Task: estimate the r2SCAN+rVV10 result for NaZr2VSe4 (#166).
Answer: density 5.79 g/cm³, energy above competing phases 74 meV/atom, cohesive energy 4.97 eV/atom and states at Fermi level 0.36 per eV per atom